With TASK, we obtain for hexagonal close-packed Zn (remark: not checked against measurements) a G/A (ballistic) across (0001) of 0.823 ×10¹⁵ S/m², a G/A (ballistic) across (10-10) of 0.692 ×10¹⁵ S/m², a G/A (ballistic) across (11-20) of 0.738 ×10¹⁵ S/m², a G/A (ballistic) across (10-11) of 0.749 ×10¹⁵ S/m² and an orientation-averaged ballistic conductance per unit area of 0.777 ×10¹⁵ S/m².
With LAK, we obtain for ReTiSi [P-62m] (geometry optimized at the r²SCAN level) a G/A (ballistic) across (0001) of 0.298 ×10¹⁵ S/m², a G/A (ballistic) across (10-10) of 0.140 ×10¹⁵ S/m², a G/A (ballistic) across (11-20) of 0.145 ×10¹⁵ S/m² and a G/A (ballistic) across (10-11) of 0.274 ×10¹⁵ S/m².
With LAK, we obtain for Al2Sr3Ge2 [Immm] (r2SCAN-optimized geometry with lattice parameters a < b < c) a G/A (ballistic) across (001) of 0.0426 ×10¹⁵ S/m², a G/A (ballistic) across (100) of 0.225 ×10¹⁵ S/m², a G/A (ballistic) across (010) of 0.182 ×10¹⁵ S/m², a G/A (ballistic) across (110) of 0.218 ×10¹⁵ S/m², a G/A (ballistic) across (101) of 0.220 ×10¹⁵ S/m² and a G/A (ballistic) across (011) of 0.177 ×10¹⁵ S/m².
With DFT (PBEsol), we obtain for Cu3P [P63cm] (r2SCAN structure) a G/A (ballistic) across (0001) of 0.116 ×10¹⁵ S/m², a G/A (ballistic) across (10-10) of 0.134 ×10¹⁵ S/m², a G/A (ballistic) across (11-20) of 0.135 ×10¹⁵ S/m² and a G/A (ballistic) across (10-11) of 0.130 ×10¹⁵ S/m².
Calculations on SrNi2Ge [P63/mmc] with LAK (remark: not checked against measurements) yield a G/A (ballistic) across (0001) of 0.192 ×10¹⁵ S/m², a G/A (ballistic) across (10-10) of 0.864 ×10¹⁵ S/m², a G/A (ballistic) across (11-20) of 0.856 ×10¹⁵ S/m², a G/A (ballistic) across (10-11) of 0.821 ×10¹⁵ S/m² and an orientation-averaged ballistic conductance per unit area of 0.689 ×10¹⁵ S/m².
With r²SCAN + SOC, we obtain for Zr2Si [I4/mcm] (geometry optimized at the r²SCAN level) a G/A (ballistic) across (001) of 0.522 ×10¹⁵ S/m², a G/A (ballistic) across (100) of 0.295 ×10¹⁵ S/m², a G/A (ballistic) across (110) of 0.291 ×10¹⁵ S/m², a G/A (ballistic) across (101) of 0.459 ×10¹⁵ S/m² and a G/A (ballistic) across (111) of 0.421 ×10¹⁵ S/m².
With LAK, we obtain for I [Immm] (r2SCAN-optimized geometry with lattice parameters a < b < c) (remark: without dispersion, so weakly bound layers or chains may lie too far apart; the lattice has imaginary phonons at 295 K in one or more functionals) a G/A (ballistic) across (001) of 0.0268 ×10¹⁵ S/m², a G/A (ballistic) across (100) of 0.717 ×10¹⁵ S/m², a G/A (ballistic) across (010) of 0.304 ×10¹⁵ S/m², a G/A (ballistic) across (110) of 0.630 ×10¹⁵ S/m², a G/A (ballistic) across (101) of 0.670 ×10¹⁵ S/m² and a G/A (ballistic) across (011) of 0.273 ×10¹⁵ S/m².
Calculations on RhNb [Pmma] with hybrid DFT (HSE06) (remark: not checked against measurements; the lattice has imaginary phonons at 295 K in one or more functionals) yield a G/A (ballistic) across (111) of 0.998 ×10¹⁵ S/m² and an orientation-averaged ballistic conductance per unit area of 0.890 ×10¹⁵ S/m².